Calculated properties

diamond cubic Si (Fd-3m), N on Si's site next to Se on Si's site, charge 0, spin 1/2, about C3v symmetry, nucleus: Si with 4 Si at 2.36 Å, 4.45 Å from the atom with the most spin, mean of 3 alike by r²SCAN on HSE06 geometries (remark: the cell is far too small for this state; sensitive to the k-mesh) => Voronoi spin population of the atom 0.002 electrons
m-hafnium dioxide, Ta-Si pair (Ta_{Hf}–Si_{Hf}), charge 0, spin 1/2, about C1 symmetry, nucleus: Ta with 7 O at 1.97 to 2.24 Å, part of the defect, 4.0 Å from the atom with the most spin by r²SCAN on HSE06 geometries => Voronoi spin population of the atom 0.017 electrons
wurtzite aluminum nitride (P6₃mc, hexagonal), N-Sc pair (Nᵢ–Sc_{Al}), charge +1, spin 1, about Cs symmetry, nucleus: Sc with 6 N at 2.02 to 2.55 Å, part of the defect, 2.14 Å from the atom with the most spin by r²SCAN on HSE06 geometries => Voronoi spin population of the atom 0.060 electrons
cubic Y2O3 (Ia-3), Zr on Y's site next to interstitial O, charge 0, spin 1/2, on the Y site with 6 O at a mean 2.28 Å, about C1 symmetry, nucleus: Zr with 7 O at 2.12 to 2.25 Å, part of the defect, 2.12 Å from the atom with the most spin by r²SCAN on HSE06 geometries (remark: this charge is never the stable one) => Voronoi spin population of the atom -0.016 electrons
m-zirconium oxide, La-Al pair (La_{Zr}–Al_{Zr}), charge -1, spin 1/2, about C1 symmetry, nucleus: La with 7 O at 2.24 to 2.52 Å, part of the defect, 2.5 Å from the atom with the most spin by PBEsol on HSE06 geometries (remark: this charge is never the stable one) => Voronoi spin population of the atom 0.016 electrons
zinc-blende SiGe, Ga-Ga pair (Ga_{Si}–Ga_{Si}), an ordered alloy, charge -1, spin 1/2, about C2v symmetry, nucleus: Si with 4 Ge at 2.39 to 2.41 Å, 6.1 Å from the atom with the most spin, mean of 4 alike by DD-PBE0 on HSE06 geometries (remark: the cell is far too small for this state) => Voronoi spin population of the atom 0.009 electrons
4H-SiC (P63mc), interstitial Ru, 4H polytype, charge +1, spin 1/2, about Cs symmetry, nucleus: Si with 4 C at 1.78 to 2.01 Å and 1 Ru at 2.17 Å, 2.17 Å from the atom with the most spin, mean of 2 alike by HSE06 => Voronoi spin population of the atom 0.034 electrons, integrated p spin density inside the atomic PAW sphere 0.018 electrons
cubic indium(III) phosphide (F4̄3m, cubic), P-P pair (P_{In}–P_{In}), charge -1, spin 1/2, about C1 symmetry, nucleus: P with 3 P at 2.22 to 2.26 Å, part of the defect, 4.81 Å from the atom with the most spin by PBEsol on HSE06 geometries (remark: this charge is never the stable one) => Voronoi spin population of the atom 0.007 electrons
wurtzite gallium(III) nitride, Mo interstitial (Moᵢ), charge +2, spin 1, about Cs symmetry, nucleus: Mo with 6 N at 2.08 to 2.43 Å and 5 Ga at 2.31 to 2.69 Å, part of the defect and with the most spin by DD-PBE0 on HSE06 geometries => Voronoi spin population of the atom 1.445 electrons
HfZrO4 (Pc), Sc on Hf's site next to a vacancy of O, polar orthorhombic phase, Hf and Zr in alternate (001) planes, charge +2, spin 1/2, on the O site with 2 Hf and 1 Zr at a mean 2.11 Å, about C1 symmetry, nucleus: Hf with 7 O at 2.06 to 2.26 Å, 3.16 Å from the atom with the most spin by PBEsol on HSE06 geometries => Voronoi spin population of the atom -0.004 electrons
zinc-blende GaAs (F-43m), O on As's site next to interstitial H, charge +1, spin 1/2, about Cs symmetry, nucleus: Ga with 1 H at 2.26 Å and 3 As at 2.43 to 2.45 Å, with the most spin by DD-PBE0 on HSE06 geometries (remark: this charge is never the stable one) => Voronoi spin population of the atom 0.276 electrons
diamond-cubic Ge (Fd-3m), S on Ge's site next to Si on Ge's site, at the measured lattice, charge +1, spin 1/2, about Cs symmetry, nucleus: Ge with 4 Ge at 2.44 to 2.45 Å, 6.09 Å from the atom with the most spin by r²SCAN on HSE06 geometries => Voronoi spin population of the atom 0.025 electrons
tetragonal rutile stannic oxide, Cu-on-Sn substitution (Cu_{Sn}), charge 0, spin 3/2, about C2v symmetry, nucleus: Cu with 6 O at 1.92 to 2.08 Å, part of the defect and with the most spin by DD-PBE0 on HSE06 geometries (remark: the ground state is unsure) => Voronoi spin population of the atom 1.090 electrons
beta-gallia (C2/m, monoclinic), Zr-Li pair (Zr_{Ga}–Li_{Ga}), charge +1, spin 1, on the Ga site with 4 O at a mean 1.84 Å and the Ga site with 6 O at a mean 2.00 Å, about C1 symmetry, nucleus: Zr with 6 O at 2.03 to 2.17 Å, part of the defect, 4.85 Å from the atom with the most spin by r²SCAN on HSE06 geometries => Voronoi spin population of the atom 0.000 electrons
Si2N2O (Cmc21), Al on Si's site next to Al on Si's site, charge +1, spin 3/2, about C1 symmetry, nucleus: Al with 1 O at 1.68 Å and 3 N at 1.80 to 1.90 Å, part of the defect, 1.86 Å from the atom with the most spin by r²SCAN on HSE06 geometries => Voronoi spin population of the atom -0.004 electrons
corundum (aluminium oxide), Y-Hf pair (Y_{Al}–Hf_{Al}), charge 0, spin 1/2, about C3 symmetry, nucleus: Hf with 6 O at 2.04 to 2.14 Å, part of the defect and with the most spin by DD-PBE0 on HSE06 geometries => Voronoi spin population of the atom 0.535 electrons
bixbyite In2O3 (Ia-3), Ga on In's site next to N on O's site, charge 0, spin 1/2, on the In site with 6 O at a mean 2.19 Å, about C1 symmetry, nucleus: In with 5 O at 2.15 to 2.23 Å and 1 N at 2.18 Å, 2.18 Å from the atom with the most spin by DD-PBE0 on HSE06 geometries => Voronoi spin population of the atom -0.007 electrons
hexagonal lanthanum(III) oxide (P3̄m1, trigonal), Ti-on-La substitution (Ti_{La}), charge 0, spin 1/2, about Cs symmetry, nucleus: La with 7 O at 2.34 to 2.73 Å, 3.42 Å from the atom with the most spin, mean of 2 alike by r²SCAN on HSE06 geometries => Voronoi spin population of the atom 0.003 electrons
tetragonal strontium titanium oxide, Re-on-Ti substitution (Re_{Ti}), charge 0, spin 3/2, about C4h symmetry, nucleus: Ti with 6 O at 1.93 to 1.96 Å, 3.92 Å from the atom with the most spin, mean of 6 alike by r²SCAN on HSE06 geometries (remark: some of the distortion may be the host's own) => Voronoi spin population of the atom 0.061 electrons
beta-silicon nitride, Pd-on-Si substitution (Pd_{Si}), charge -2, spin 1, about Cs symmetry, nucleus: Si with 4 N at 1.64 to 1.77 Å, 2.95 Å from the atom with the most spin, mean of 2 alike by PBEsol on HSE06 geometries => Voronoi spin population of the atom 0.015 electrons
HfSiO4 (I41/amd), Ti on Hf's site, charge +1, spin 1/2, about C1 symmetry, nucleus: Si with 4 O at 1.61 to 1.67 Å, 1.67 Å from the atom with the most spin by PBEsol on HSE06 geometries => Voronoi spin population of the atom -0.005 electrons